Crystal  System  Functional  Remark  Minimum log10 ratio of the uptake rate on Cu(111) to that on HfO<sub>2</sub> at 150 °C  Upper end of the range of log10(rate on Cu(111) / rate on HfO<sub>2</sub>) for uptake at 150 °C
bare Cu(111) surface relative to amorphous HfO<sub>2</sub> with 6.7 OH nm⁻²  initial uptake of tetrakis(tert-butoxo)hafnium after the inhibitor trimethoxy(propyl)silane (100 Pa; a layer with a one-molecule gap in each cell wherever it stays), precursor partial pressure 10 Pa  transition-state theory on optB88-vdW//r2SCAN+rVV10 (no better than guessing on published processes)  r2SCAN+rVV10 missed its lab check on sticking probabilities; first steps on ideal surfaces, not a film's selectivity; one patch of a glass that a learned potential made; the limits are for a further step that takes 1 s or no time; this approach missed its lab check on selectivity  -0.5  6.3